hybrid DFT (HSE06) run on Cd4Zn4S7Te [Pm], Li substituting for Zn (site 1 of 4), 1 in 8 (remark: doubtful) finished: calculated widest gap near the Fermi level = 1.683 eV
DFT (r2SCAN) run on Ba2CuP2O8 (001) [C2/m], 13.2-Å-thick slab (remark: not the ground state) finished: net magnetic moment = 0.08 μB/atom
PBE0 run on cubic perovskite KTaO3, selenium replacing oxygen, substitution level 1/24 finished: calculated widest gap near the Fermi level = 3.423 eV, calculated gap between filled and empty levels = 3.423 eV; vs expt.: KTaO3 (Pm-3m): band gap 3.5 eV (n-type)
DFT (PBEsol) run on Ba3SiO5 [I4/mcm], iron replacing silicon, substitution level 1/4 finished: substitution energy = 6.03 eV
vdW-DF3-opt1 run on Ti2W2C3 [R3m], hafnium replacing titanium (3-fold site), substitution level 1/8 (remark: doubtful: it includes the strain energy of another functional's geometry) finished: substitution energy = 0.17 eV
rMS-RPBEl run on MgNiSi3 [C2/m] finished: density of states within about 0.4 eV of the Fermi level = 0.242 states/eV per atom
hybrid DFT (HSE06) run on LaIr6Sn4 [P-6m2], neutral vacancy on the tin sublattice (6-fold site), 33-atom supercell, referenced to the pure elements (remark: doubtful: it includes the strain energy of another functional's geometry) finished: formation energy = 4.07 eV
DFT (PBEsol) run on NbSn2 [Fddd] finished: elastic Debye temperature = 296.9 K
DFT (PBEsol) run on ordered In0.2Ga0.2Al0.6P (100) [Imm2], 7.8-Å-thick slab finished: electron affinity = 4.35 eV
DFT (r2SCAN) run on TiWCN [P3], neutral vacancy on the titanium sublattice (site 1 of 3), periodic cell with 36 atoms finished: density of states within about 0.4 eV of the Fermi level = 0.336 states/eV per atom
TM run on Pd3Pt2NiGe3 [Pm], zinc replacing platinum (4-fold site), substitution level 1/8 (remark: doubtful: it includes the strain energy of another functional's geometry) finished: substitution energy = 0.83 eV
HSE12s run on Mg2Au3Bi [P4/mmm] finished: calculated band gap = 0.00 eV